Computed values

GGA-PBEsol predicts that Mg2CdZn3Se6 in P3m1 has an atomic volume of 25 A^3/atom. r²SCAN gives BaSrScSbO₆ in No. 8 a frequency of the lowest Γ-point optical mode (negative values denote imaginary frequencies) of 23.43 cm^-1, an average high-frequency dielectric constant of 4.045 and a long-wavelength refractive index n∞ averaged over polarisation directions of 2.011.